Simulation summary

MnNb3(PO4)6 [No. 1] was studied in r²SCAN+U, where its n(Mn 3d) per atom summed over filled states equals 4.8, its occupied Mn 3d band center relative to the valence band maximum equals -3.69 eV, its n(Nb 4d) per atom summed over filled states equals 2.5, its occupied Nb 4d band center relative to the valence band maximum equals -5.71 eV, its n(P 3p) per atom summed over filled states equals 1.0 and its occupied P 3p band center relative to the valence band maximum equals -6.21 eV.

Sr2Au5Ga2 [No. 123] was studied in r2SCAN meta-GGA, where its n(Au 5d) per atom summed over filled states equals 9.7, its E_F-referenced center of mass of the occupied Au 5d partial DOS equals -4.75 eV, its n(Ga 4s) per atom summed over filled states equals 1.3, its E_F-referenced center of mass of the occupied Ga 4s partial DOS equals -7.00 eV, its n(Ga 4p) per atom summed over filled states equals 2.7 and its E_F-referenced center of mass of the occupied Ga 4p partial DOS equals -3.40 eV.

C14H14BrN [No. 2] was studied in r²SCAN+rVV10, where its n(C 2p) per atom summed over filled states equals 2.8, its occupied C 2p band center relative to the valence band maximum equals -4.56 eV, its n(H 1s) per atom summed over filled states equals 0.7, its occupied H 1s band center relative to the valence band maximum equals -5.26 eV, its n(N 2p) per atom summed over filled states equals 3.5 and its occupied N 2p band center relative to the valence band maximum equals -2.67 eV.

Within r2SCAN meta-GGA, CaPd5As2 [No. 71] is found to have a n(Pd 4d) per atom summed over filled states of 9.2, an E_F-referenced center of mass of the occupied Pd 4d partial DOS of -3.11 eV, a n(As 4s) per atom summed over filled states of 1.6, an E_F-referenced center of mass of the occupied As 4s partial DOS of -12.05 eV, a n(As 4p) per atom summed over filled states of 3.7 and an E_F-referenced center of mass of the occupied As 4p partial DOS of -4.53 eV.

C14H23NO2 [No. 2] was studied in r²SCAN+rVV10, where its n(N 2p) per atom summed over filled states equals 3.5 and its occupied N 2p band center relative to the valence band maximum equals -4.66 eV.

Within r2SCAN meta-GGA, Ca2AmSbO6 [No. 7] is found to have a n(Am 6d) per atom summed over filled states of 1.2, an occupied Am 6d band center relative to the valence band maximum of -3.94 eV, a n(Am 5f) per atom summed over filled states of 6.2, an occupied Am 5f band center relative to the valence band maximum of -0.56 eV, a n(Sb 5s) per atom summed over filled states of 0.7 and an occupied Sb 5s band center relative to the valence band maximum of -8.77 eV.

HfCuGaGe [No. 129] was studied in r2SCAN meta-GGA, where its n(Hf 5d) per atom summed over filled states equals 3.2, its E_F-referenced center of mass of the occupied Hf 5d partial DOS equals -2.56 eV, its n(Cu 3d) per atom summed over filled states equals 9.7, its E_F-referenced center of mass of the occupied Cu 3d partial DOS equals -3.56 eV, its n(Ga 4s) per atom summed over filled states equals 1.1 and its E_F-referenced center of mass of the occupied Ga 4s partial DOS equals -6.12 eV.

Within r²SCAN+rVV10, Cs2NaScSb2 [No. 72] is found to have a n(Cs 5p) per atom summed over filled states of 6.0, an occupied Cs 5p band center relative to the valence band maximum of -9.53 eV, a n(Sc 3d) per atom summed over filled states of 1.6, an occupied Sc 3d band center relative to the valence band maximum of -1.08 eV, a n(Sb 5s) per atom summed over filled states of 1.7 and an occupied Sb 5s band center relative to the valence band maximum of -7.96 eV.

RbDyS2 [No. 166] was studied in r²SCAN+rVV10, where its n(Rb 4p) per atom summed over filled states equals 6.0, its occupied Rb 4p band center relative to the valence band maximum equals -10.15 eV, its n(Dy 5d) per atom summed over filled states equals 1.8, its n(S 3p) per atom summed over filled states equals 4.9 and its occupied S 3p band center relative to the valence band maximum equals -1.44 eV.

Ca2Pt4Ge3Bi [P-4m2] was studied in r2SCAN meta-GGA, where its n(Bi 6s) per atom summed over filled states equals 1.8, its E_F-referenced center of mass of the occupied Bi 6s partial DOS equals -11.49 eV, its n(Bi 6p) per atom summed over filled states equals 3.3 and its E_F-referenced center of mass of the occupied Bi 6p partial DOS equals -4.05 eV.

DyPdIn [P-62m] was studied in r2SCAN meta-GGA, where its n(In 5p) per atom summed over filled states equals 2.2 and its E_F-referenced center of mass of the occupied In 5p partial DOS equals -2.36 eV.

LaIrZn3 [No. 63] was studied in r2SCAN meta-GGA, where its n(La 5d) per atom summed over filled states equals 2.5, its E_F-referenced center of mass of the occupied La 5d partial DOS equals -2.55 eV, its n(La 4f) per atom summed over filled states equals 0.2, its E_F-referenced center of mass of the occupied La 4f partial DOS equals -1.71 eV, its n(Ir 5d) per atom summed over filled states equals 8.4 and its E_F-referenced center of mass of the occupied Ir 5d partial DOS equals -2.35 eV.

Within r2SCAN meta-GGA, CaZnGaAl2 [I4mm] is found to have a n(Al 3p) per atom summed over filled states of 2.5 and an E_F-referenced center of mass of the occupied Al 3p partial DOS of -3.61 eV.

Within r²SCAN+rVV10, RbMgPuSe3 [Cmcm] is found to have a n(Rb 4p) per atom summed over filled states of 6.0, an occupied Rb 4p band center relative to the valence band maximum of -11.09 eV, a n(Pu 6d) per atom summed over filled states of 2.1, a n(Pu 5f) per atom summed over filled states of 5.3, an occupied Pu 5f band center relative to the valence band maximum of -0.53 eV and a n(Se 4p) per atom summed over filled states of 4.9.

Within r2SCAN meta-GGA, NiPdTe2 [No. 2] is found to have a n(Te 5p) per atom summed over filled states of 4.2 and an E_F-referenced center of mass of the occupied Te 5p partial DOS of -3.85 eV.

Within r2SCAN meta-GGA, TiPdAg [I4mm] is found to have a n(Ti 3d) per atom summed over filled states of 2.8, an E_F-referenced center of mass of the occupied Ti 3d partial DOS of -2.14 eV, a n(Pd 4d) per atom summed over filled states of 9.3, an E_F-referenced center of mass of the occupied Pd 4d partial DOS of -3.56 eV, a n(Ag 4d) per atom summed over filled states of 9.7 and an E_F-referenced center of mass of the occupied Ag 4d partial DOS of -5.47 eV.

Within r2SCAN meta-GGA, Sc5Zn2Sn [No. 140] is found to have a n(Sn 5p) per atom summed over filled states of 3.6 and an E_F-referenced center of mass of the occupied Sn 5p partial DOS of -2.33 eV.

Within r2SCAN meta-GGA, Sr3Zn2Ga9 [No. 71] is found to have a n(Zn 3d) per atom summed over filled states of 10, an E_F-referenced center of mass of the occupied Zn 3d partial DOS of -7.70 eV, a n(Ga 4s) per atom summed over filled states of 1.2, an E_F-referenced center of mass of the occupied Ga 4s partial DOS of -6.39 eV, a n(Ga 4p) per atom summed over filled states of 2.4 and an E_F-referenced center of mass of the occupied Ga 4p partial DOS of -3.10 eV.

YMn6GaGe5 [No. 187] was studied in r2SCAN meta-GGA, where its n(Y 4d) per atom summed over filled states equals 2.4, its E_F-referenced center of mass of the occupied Y 4d partial DOS equals -2.98 eV, its n(Mn 3d) per atom summed over filled states equals 5.8, its E_F-referenced center of mass of the occupied Mn 3d partial DOS equals -2.46 eV, its n(Ga 4s) per atom summed over filled states equals 1.3 and its E_F-referenced center of mass of the occupied Ga 4s partial DOS equals -6.51 eV.

Mg3In4Ga [No. 12] was studied in r2SCAN meta-GGA, where its n(In 5s) per atom summed over filled states equals 1.3, its E_F-referenced center of mass of the occupied In 5s partial DOS equals -5.20 eV, its n(In 5p) per atom summed over filled states equals 2.4, its E_F-referenced center of mass of the occupied In 5p partial DOS equals -3.16 eV, its n(Ga 4s) per atom summed over filled states equals 1.5 and its E_F-referenced center of mass of the occupied Ga 4s partial DOS equals -5.81 eV.

Within r2SCAN meta-GGA, Mg2Al4Si5O18 [No. 1] is found to have a n(Al 3p) per atom summed over filled states of 0.7, an occupied Al 3p band center relative to the valence band maximum of -3.69 eV, a n(Si 3p) per atom summed over filled states of 0.9, an occupied Si 3p band center relative to the valence band maximum of -4.89 eV, a n(O 2p) per atom summed over filled states of 5.2 and an occupied O 2p band center relative to the valence band maximum of -3.00 eV.

low-temperature orthorhombic ammonia borane (NH3BH3) was studied in r²SCAN+rVV10, where its n(N 2p) per atom summed over filled states equals 4.2, its occupied N 2p band center relative to the valence band maximum equals -5.88 eV, its n(H 1s) per atom summed over filled states equals 0.7, its occupied H 1s band center relative to the valence band maximum equals -3.28 eV, its n(B 2p) per atom summed over filled states equals 2.5 and its occupied B 2p band center relative to the valence band maximum equals -1.17 eV.

Within r²SCAN+rVV10, RbV5Te8 [No. 12] is found to have a n(Te 5p) per atom summed over filled states of 4.5 and an E_F-referenced center of mass of the occupied Te 5p partial DOS of -2.94 eV.

C26H36B10O8 [No. 2] was studied in r²SCAN+rVV10, where its n(O 2p) per atom summed over filled states equals 4.5 and its occupied O 2p band center relative to the valence band maximum equals -3.22 eV.

Within r2SCAN meta-GGA, zircon-type EuVO4 is found to have a n(O 2p) per atom summed over filled states of 4.8 and an occupied O 2p band center relative to the valence band maximum of -2.18 eV.

Lu2CoB6 [No. 55] was studied in r2SCAN meta-GGA, where its n(B 2p) per atom summed over filled states equals 2.5 and its E_F-referenced center of mass of the occupied B 2p partial DOS equals -4.38 eV.

Within r2SCAN meta-GGA, RaSeO3 [No. 11] is found to have a n(Se 4p) per atom summed over filled states of 2.2, an occupied Se 4p band center relative to the valence band maximum of -4.62 eV, a n(O 2p) per atom summed over filled states of 5.0 and an occupied O 2p band center relative to the valence band maximum of -2.26 eV.

TlAg2AuF8 [No. 2] was studied in r2SCAN meta-GGA, where its n(Au 5d) per atom summed over filled states equals 8.7, its occupied Au 5d band center relative to the valence band maximum equals -4.14 eV, its n(F 2p) per atom summed over filled states equals 5.6 and its occupied F 2p band center relative to the valence band maximum equals -3.93 eV.

Within r2SCAN meta-GGA, Ba2Au3GaSn4 [P-4m2] is found to have a n(Ba 5p) per atom summed over filled states of 6.0, an E_F-referenced center of mass of the occupied Ba 5p partial DOS of -13.83 eV, a n(Au 5d) per atom summed over filled states of 9.7, an E_F-referenced center of mass of the occupied Au 5d partial DOS of -4.87 eV, a n(Ga 4s) per atom summed over filled states of 1.3 and an E_F-referenced center of mass of the occupied Ga 4s partial DOS of -6.12 eV.

Within r2SCAN meta-GGA, Y2Pd3PtAl4 [P-4m2] is found to have a n(Y 4d) per atom summed over filled states of 1.9, an E_F-referenced center of mass of the occupied Y 4d partial DOS of -2.34 eV, a n(Pd 4d) per atom summed over filled states of 9.3, an E_F-referenced center of mass of the occupied Pd 4d partial DOS of -3.85 eV, a n(Pt 5d) per atom summed over filled states of 9.0 and an E_F-referenced center of mass of the occupied Pt 5d partial DOS of -3.95 eV.

Within r²SCAN+U, KBaVF6 [P3m1] is found to have a n(F 2p) per atom summed over filled states of 5.7 and an occupied F 2p band center relative to the valence band maximum of -4.56 eV.

LaMg11 [No. 141] was studied in r2SCAN meta-GGA, where its n(La 5d) per atom summed over filled states equals 3.0, its E_F-referenced center of mass of the occupied La 5d partial DOS equals -1.25 eV, its n(La 4f) per atom summed over filled states equals 0.1 and its E_F-referenced center of mass of the occupied La 4f partial DOS equals -0.90 eV.